Task: estimate the PBEsol result for a neutral vacant Si site in Sc₅Si₃ (space group P6₃/mcm) (32-atom supercell, Sc-rich conditions).
Answer: defect formation energy 1.0 eV

Q: What does PET-OMat-S+D3(BJ) (machine-learned potential) give for neutral In on the Ga site in InGaSe₂ (space group P-6m2) (32-atom simulation cell, with respect to the elemental phases)?
A: The defect formation energy is 0.1 eV.

Task: estimate the PBE result for the neutral O interstitial in Ti₂CN (space group R-3m) (28-atom simulation cell, with respect to the elemental phases).
Answer: defect formation energy 1.7 eV

Q: What does PBE give for a neutral vacant Y site in YB₆ (space group Pm-3m) (28-atom supercell, B-rich conditions) (remark: doubtful: it includes the strain energy of another functional's geometry)?
A: The defect formation energy is 0.0 eV.

Q: What does r2SCAN+D3(BJ) give for a neutral vacant Mo site in MoSSe (space group Pnma) (24-atom simulation cell, with respect to the elemental phases)?
A: The defect formation energy is 5.8 eV.

Task: estimate the SevenNet-l3i5 (machine-learned potential) result for neutral Te on the S site in Zn₄SSeTe₂ (space group Cm) (32-atom simulation cell, with respect to the elemental phases).
Answer: defect formation energy 0.6 eV

Q: What does PBE give for neutral In on the K site in KInS₂ (space group R-3m) (28-atom simulation cell, with respect to the elemental phases)?
A: The defect formation energy is 1.7 eV.

Q: What does PBEsol give for a neutral vacant Rh site in NiAs-type RhTe (32-atom supercell, Rh-rich conditions)?
A: The defect formation energy is -0.1 eV.

Q: What does r²SCAN give for a neutral vacant Zn site in defect chalcopyrite ZnAl₂Se₄ (35-atom simulation cell, with respect to the elemental phases)?
A: The defect formation energy is 3.7 eV.

Q: What does SevenNet-l3i5 (machine-learned potential) give for a neutral In-on-Au antisite in LiAuCuIn (space group F-43m) (32-atom cell, from the pure elements)?
A: The defect formation energy is 0.6 eV.

Task: estimate the PBE result for a neutral vacant Sn site in SnGeTe₂ (space group P4/mmm) (32-atom simulation cell, with respect to the elemental phases) (remark: doubtful: it includes the strain energy of another functional's geometry).
Answer: defect formation energy 0.3 eV

Q: What does AM05 give for a neutral vacant Sn site in SnGeO₄ (space group Cmmm) (24-atom simulation cell, with respect to the elemental phases) (remark: doubtful: it includes the strain energy of another functional's geometry)?
A: The defect formation energy is 10.1 eV.